Computed values

* Cd3Hg3Se2Te4 [#1], Cl_Se center (site 1 of 2), 1 in 4: r2SCAN a-axis lattice constant 4.615 Å, lattice parameter b 7.905 Å, c-axis length 12.08 Å, mean dopant–neighbour distance over the 4 closest atoms 3.024 Å, lattice volume change on a per-atom basis 2.722 %
* SnPtS2Se2 [#6], isolated sheet, 1 layer: r2SCAN (remark: doubtful) ionization potential (IP) 5.7 eV